PBEsol (partly with r2SCAN force constants) + T-matrix and Boltzmann transport predicts that Sb substituting for C (Sb_C) in beta-silicon carbide (charge +1, no free-carrier scattering, 1e20 defects/cm³) (remark: the same calculation in r2SCAN missed its lab check on dopants that give free carriers; the defect's scattering is probably a little low; may not be converged in the phonon mesh) has a lattice thermal conductivity κL at 300 K including only the force-constant perturbation of the defect of 289 W/m·K. r2SCAN + T-matrix and Boltzmann transport predicts that a substitutional Ti atom (Ti_C) in diamond (carbon) (neutral) (remark: this method missed its lab check) has a phonon thermal conductivity at 300 K and a defect density of 1 × 10¹⁷ cm⁻³ of 2320 W/m·K, a κph (T = 300 K, n_def = 1 × 10¹⁸ cm⁻³) of 2150 W/m·K, a lattice heat conductivity for 1 × 10¹⁹ defects per cubic centimeter at 300 K of 1420 W/m·K and a κL at 300 K with 1 × 10²⁰ defects/cm³ of 544 W/m·K. PBEsol (partly with r2SCAN force constants) + T-matrix and Boltzmann transport predicts that a Mg interstitial (Mg_i) in beta-silicon nitride (charge +2, no free-carrier scattering, 1e20 defects/cm³, averaged over directions) (remark: the same calculation in r2SCAN missed its lab check on dopants that give free carriers; the defect's scattering is probably a little low; this method makes the pure crystal's conductivity far too high; rough, as an atom is too loosely held to be harmonic) has a 300 K lattice thermal conductivity with phonon MFPs boundary-limited to 20 nm of 20.2 W/m·K, a 300 K lattice thermal conductivity with phonon MFPs boundary-limited to 100 nm of 45.1 W/m·K and a 300 K lattice thermal conductivity with phonon MFPs boundary-limited to 1000 nm of 84.2 W/m·K. HSE06 (partly with r2SCAN force constants) + T-matrix and Boltzmann transport gives As substituting for Zn (As_Zn) in indium gallium zinc oxide (ZnInGaO4) [R3m] (ordered model, charge +1, no free-carrier scattering, averaged over directions) (remark: the same calculation in r2SCAN missed its lab check on dopants that give free carriers; the defect's scattering is probably a little low; the real, disordered material conducts heat much less well) a phonon thermal conductivity at 300 K and a defect density of 1 × 10¹⁷ cm⁻³ of 25.4 W/m·K, a κph (T = 300 K, n_def = 1 × 10¹⁸ cm⁻³) of 25.1 W/m·K, a lattice heat conductivity for 1 × 10¹⁹ defects per cubic centimeter at 300 K of 23.2 W/m·K, a κL at 300 K with 1 × 10²⁰ defects/cm³ of 16.6 W/m·K and a phonon thermal conductivity at 300 K and a defect density of 1 × 10²¹ cm⁻³ of 8.31 W/m·K. HSE06 (partly with r2SCAN force constants) + T-matrix and Boltzmann transport gives vanadium substituting for Al in w-aluminum nitride (neutral, 2 unpaired electrons, 1e20 defects/cm³) (remark: the same calculation in r2SCAN missed its lab check; leaves out scattering by the defect's spin or reorientation) an in-plane (⊥ c) lattice thermal conductivity at 300 K of 198 W/m·K and a c-axis lattice thermal conductivity κL at 300 K of 187 W/m·K. r2SCAN + T-matrix and Boltzmann transport gives a Zn interstitial (Zn_i) in diamond cubic silicon (neutral, 1e20 defects/cm³) (remark: this method missed its lab check) a 300 K lattice thermal conductivity with phonon MFPs boundary-limited to 20 nm of 13.2 W/m·K, a 300 K lattice thermal conductivity with phonon MFPs boundary-limited to 100 nm of 24.7 W/m·K and a 300 K lattice thermal conductivity with phonon MFPs boundary-limited to 1000 nm of 38.1 W/m·K. PBEsol (partly with r2SCAN force constants) + T-matrix and Boltzmann transport gives Cl substituting for P (Cl_P) in ZB indium(III) phosphide (charge +2, no free-carrier scattering, 1e20 defects/cm³) (remark: the same calculation in r2SCAN missed its lab check on dopants that give free carriers; the defect's scattering is probably a little low) a lattice thermal conductivity κL at 300 K including only the force-constant perturbation of the defect of 18.6 W/m·K. PBEsol (partly with r2SCAN force constants) + T-matrix and Boltzmann transport gives Ge on Al's site in zinc-blende AlAs [F-43m] (charge +1, no free-carrier scattering) (remark: the same calculation in r2SCAN missed its lab check on dopants that give free carriers; the defect's scattering is probably a little low) a phonon thermal conductivity at 300 K and a defect density of 1 × 10¹⁷ cm⁻³ of 70.5 W/m·K, a κph (T = 300 K, n_def = 1 × 10¹⁸ cm⁻³) of 70.1 W/m·K, a lattice heat conductivity for 1 × 10¹⁹ defects per cubic centimeter at 300 K of 66.8 W/m·K, a κL at 300 K with 1 × 10²⁰ defects/cm³ of 48.8 W/m·K and a phonon thermal conductivity at 300 K and a defect density of 1 × 10²¹ cm⁻³ of 21.3 W/m·K. HSE06 (partly with r2SCAN force constants) + T-matrix and Boltzmann transport predicts that Mo substituting for Al (Mo_Al) in α-aluminium oxide (neutral, 3 unpaired electrons, 1e20 defects/cm³, averaged over directions) (remark: the same calculation in r2SCAN missed its lab check; leaves out scattering by the defect's spin or reorientation) has a phonon thermal conductivity at 300 K with the defect's mass mismatch but unchanged force constants of 30.2 W/m·K and a lattice thermal conductivity κL at 300 K including only the force-constant perturbation of the defect of 34.3 W/m·K. PBEsol (partly with r2SCAN force constants) + T-matrix and Boltzmann transport predicts that F substituting for As (F_As) in c-boron arsenide (neutral, F relaxed off the site) (remark: the same calculation in r2SCAN missed its lab check; from a small supercell, whose images affect the defect strongly) has a phonon thermal conductivity at 300 K and a defect density of 1 × 10¹⁷ cm⁻³ of 1220 W/m·K, a κph (T = 300 K, n_def = 1 × 10¹⁸ cm⁻³) of 955 W/m·K, a lattice heat conductivity for 1 × 10¹⁹ defects per cubic centimeter at 300 K of 358 W/m·K and a κL at 300 K with 1 × 10²⁰ defects/cm³ of 95.8 W/m·K. r2SCAN + T-matrix and Boltzmann transport predicts that As substituting for O (As_O) in magnesia (MgO) [Fm-3m] (charge +1, 2 unpaired electrons, no free-carrier scattering) (remark: this method missed its lab check on dopants that give free carriers; the defect's scattering is probably a little low; leaves out scattering by the defect's spin or reorientation) has a phonon thermal conductivity at 300 K and a defect density of 1 × 10¹⁷ cm⁻³ of 53.7 W/m·K, a κph (T = 300 K, n_def = 1 × 10¹⁸ cm⁻³) of 53.3 W/m·K, a lattice heat conductivity for 1 × 10¹⁹ defects per cubic centimeter at 300 K of 49.5 W/m·K, a κL at 300 K with 1 × 10²⁰ defects/cm³ of 33.6 W/m·K and a phonon thermal conductivity at 300 K and a defect density of 1 × 10²¹ cm⁻³ of 13.6 W/m·K. PBEsol (partly with r2SCAN force constants) + T-matrix and Boltzmann transport predicts that a H interstitial (H_i) in boron nitride (BN) [F-43m] (charge +1, no free-carrier scattering, 1e20 defects/cm³) (remark: the same calculation in r2SCAN missed its lab check on dopants that give free carriers; the defect's scattering is probably a little low; from a small supercell, whose images affect the defect strongly; rough, as an atom is too loosely held to be harmonic) has a 300 K lattice thermal conductivity with phonon MFPs boundary-limited to 20 nm of 62.8 W/m·K, a 300 K lattice thermal conductivity with phonon MFPs boundary-limited to 100 nm of 169 W/m·K and a 300 K lattice thermal conductivity with phonon MFPs boundary-limited to 1000 nm of 311 W/m·K.